Simulation summary

## monoclinic Bi3SbSe3Te3 in Cm, no. 8
PBE+D3(BJ) results
alloy formation enthalpy from the C2/m parent compounds Sb4Se3Te3 and Bi4Se3Te3: -1.252 meV/atom